crystal  space group  functional  result
CdBe<sub>2</sub>S<sub>3</sub>  Cmc2<sub>1</sub>  DFT-HSE06  theoretical smallest direct gap 4.21 eV; theoretical electronic band gap E<sub>g</sub> with SOC included 4.18 eV
CsMgScS<sub>3</sub>(010) slab  Cmcm  r2SCAN+rVV10  E<sub>vac</sub> − E<sub>VBM</sub> (semilocal DFT) 3.47 eV; semi-local DFT electron affinity (EA) 0.97 eV
SrBi<sub>2</sub>S<sub>4</sub>  Pnma  DFT-HSE06  magnetic moment 0.00 μB per atom
LiAlS<sub>2</sub>  I-42d  DFT-r2SCAN  electron DOS mass 0.43 m0; hole DOS mass 2.42 m0; smallest splitting between the lowest and next conduction bands near the conduction band minimum 0.83 eV; effective electron mass m<sub>n</sub>* in the direction of lowest mass 0.41 m0; electron effective mass in the heaviest direction 0.50 m0; energy of the lowest opposite-spin conduction state above the conduction band minimum 0.00 eV